According to DFT-r2SCAN, H at an interstitial site (H(i)) in niobium metal (Nb) in Im-3m, No. 229 (periodic simulation cell of 108 sites) has a max. elastic dipole eigenvalue P_max of 3.5 eV.